Crystal  Space group  Functional  Remark  Maximum zone-center phonon frequency (no LO-TO splitting) [cm^-1]
AcHLiSb  P3m1, no. 156  r2SCAN  without LO-TO splitting  740
cubic perovskite CaCl3Cs  Pm-3m, no. 221  r2SCAN+rVV10  without LO-TO splitting  283
Cd2Cl3  C2/m, no. 12  r2SCAN+rVV10  without LO-TO splitting  235
F2OTi  P-6m2, no. 187  r2SCAN  without LO-TO splitting  878
InIrLiV  F-43m, no. 216  r2SCAN  without LO-TO splitting  411
YBiV2O8  I-4  r2SCAN  without LO-TO splitting  836
H4InO4Rb  C2, no. 5  r2SCAN  without LO-TO splitting  3735
BrCl2NaSr  P63mc, no. 186  r2SCAN  without LO-TO splitting  247